First-principles data

We ran DFT-LDA on a monoclinic Na2PS3(110) slab (C2/m) (11.1 Å thick film) (remark: doubtful: it includes the strain energy of another functional's geometry) and found that its γ_surf is 0.3 J/m².
We ran DFT-LDA on orthorhombic Hf3CoNiSi3 (Cmc21) and found that its mean density of states in a window of roughly ±0.4 eV centred on EF is 0.622 states/eV per atom.